Computed values

Formula; Case; Method; Remark; Fermi contact term for ⁶⁹Ga [MHz]; b(⁶⁹Ga) (axial hf term, A∥ = a + 2b) [MHz]
α-gallium(III) nitride; Ru atom occupying a Ga lattice site, charge +2, spin 1/2, about Cs symmetry, nucleus: Ga with 4 N at 1.92 to 2.02 Å, 3.24 Å from the atom with the most spin, mean of 2 alike; DD-PBE0 on HSE06 geometries; the isotropic part lacks core polarization; 4.96; 1.84